Calculated properties

With GGA-PBEsol, we obtain for tetragonal Sc4In2C (I4/mmm) a minimum optical phonon frequency ω_min at the Γ point (imaginary modes negative) of 87.53 cm⁻¹.

Calculations on monoclinic Sr2Cu2HfSe5 (C2/m) with PET-MAD-S 1.6 (machine-learned potential) yield a minimum optical phonon frequency ω_min at the Γ point (imaginary modes negative) of 40.36 cm⁻¹.